Calculations on B on a lattice site complexed with Au on a lattice site in c-Si (charge 0, spin 1, about C1 symmetry, nucleus: Si with 3 Si at 2.34 to 2.38 Å and 1 Au at 2.48 Å, 4.06 Å from the atom with the most spin) with DFT-HSE06 (remark: the ground state is unsure; the isotropic part lacks core polarization) yield an isotropic hyperfine constant a(²⁹Si) of -51.6 MHz and a ²⁹Si anisotropic HFCC A_aniso (A∥ = A_iso + 2A_aniso) of -12.0 MHz.